Computed values

MnWNb14 [P4/mmm], neutral Nb vacancy (VNb) (site 2 of 5), 32-atom simulation cell | TASK | electronic density of states near the Fermi level (within about 0.4 eV): 1.051 states/eV per atom
Pd3B [Pnma], Cu dopant on a Pd site (CuPd) (13-fold site), 1 in every 24 substituted | DFT-HSE06 | electronic density of states near the Fermi level (within about 0.4 eV): 0.282 states/eV per atom